Ca<sub>3</sub>Bi<sub>2</sub>O<sub>7</sub> (Cmc2<sub>1</sub>) | G₀W₀@r2SCAN | band narrowing at E<sub>F</sub> from r2SCAN to G0W0 -9 % | occupied quasiparticle bandwidth from one-shot GW on r2SCAN 1.46 eV | G_0W_0(r²SCAN) QP spectral weight Z at the Fermi energy 0.589
Sr2La2O5 (Cmce) | r²SCAN | high-frequency dielectric constant ε<sub>∞</sub> (r2SCAN) 4.24
K<sub>2</sub>CN<sub>2</sub> (C2/m) | BSE on r2SCAN | X-ray linear dichroism (XLD) at the carbon K edge 19.30 Mb | BSE core-exciton binding energy of the first C K-edge peak 3.3 eV
Zn<sub>2</sub>Ti<sub>3</sub>O<sub>8</sub> (P6<sub>3</sub>mc) | Boltzmann equation in r2SCAN+U | relative contribution of phonon coherences to the lattice thermal conductivity at 300 K (BTE, r2SCAN+U) 21.69 % | κ<sub>L</sub>,max/κ<sub>L</sub>,min (r2SCAN+U, 300 K) 1.43 | lattice thermal conductivity along the least conductive direction at 300 K (r2SCAN+U) 3.08 W/(m·K) | mean fractional phonon linewidth ⟨Γ/ω⟩ at T = 300 K from r²SCAN+U 5.1 % | Tr(κ<sub>ph</sub>)/3 at 300 K from the phonon Boltzmann equation at the r2SCAN+U level 3.96 W/(m·K)
SrMgIn<sub>3</sub> (I-4m2) | phonons alone in PBEsol, at 300 K | electron MFP at 300 K 12.4 nm
Pd<sub>3</sub>Te<sub>2</sub> (Cmcm) | r²SCAN | magnetic moment 0.00 μB/atom
(102) RaY₂O₂ surface (I4/mmm, #139) | r2SCAN+rVV10 | γ<sub>surf</sub> 0.75 J/m2
Nb2Sn (I4/mmm) | r²SCAN | magnetic moment 0.00 μB/atom